{"formula": "Na₂CN₂", "sg": "C2/m", "case": "(001)-plane biaxial strain: +2%, cell clamped out of plane", "xc": "HSE06 hybrid DFT", "theoretical E_gap [eV]": 4.06}